Q: What does r2SCAN+rVV10 give for anorpiment (arsenious sulfide) (at 300 kelvin)?
A: The lattice contribution to the thermal conductivity along a within one grain of size 100 nm is 1.6 W/(m·K), the intragranular κ_lat along the b axis (grain size 100 nm) is 1.4 W/(m·K) and the single-grain lattice thermal conductivity κ_l (c axis, 100 nm grain) is 0.66 W/(m·K).